- Zn4TeSe3 (R3m), (11-20) surface: r2SCAN ionization potential (IP) 5.67 eV
- La2Zr2O5S2 (I4/mmm), (001) surface: r2SCAN ionization potential (IP) 6.49 eV